an extra K atom in amorphous Y2Si2O7, Fermi level at mid-gap by HSE06 on r2SCAN geometries (remark: not checked against measurements; a learned potential made the glass) => lowest-energy charge state 1 e
cubic BAs [F-43m], Mn on B's site, in its lowest form at each charge by DFT-HSE06 (remark: not checked against measurements) => hydrostatic strain-induced shift in formation energy for charge state q = 0 at ΔV/V = -1.5% 234 meV, hydrostatic strain-induced shift in formation energy for charge state q = 0 at ΔV/V = +1.5% -229 meV, strain-induced change in formation energy of the defect in charge state 0, most favourable orientation, (001) biaxial strain of -2% 347 meV, strain-induced change in formation energy of the defect in charge state 0, most favourable orientation, (001) biaxial strain of +2% -654 meV, formation enthalpy change of the defect in charge state 0 with uniaxial loading along [110] to -1% strain, preferred orientation 35 meV, formation enthalpy change of the defect in charge state 0 with uniaxial loading along [110] to +1% strain, preferred orientation -168 meV
4H-SiC [P63mc], B on C's site next to Si on C's site, 4H polytype, charge -1, on the C site with 4 Si at 1.89 Å, atom: B with 4 Si at 1.89 to 1.91 Å, part of the defect by HSE06 ΔSCF on r2SCAN geometries (remark: such values missed their lab check, which had only other elements) => B 1s XPS chemical shift vs. B on the Si site (q = -1) -3.96 eV
HfZrO4 [P21], Zn on Zr's site, an ordered alloy, with the pure elements as reservoirs by r2SCAN with HSE06 band edges (remark: not checked against measurements) => midgap formation energy 7.12 eV, preferred defect charge q with the electron chemical potential at mid-gap -2 e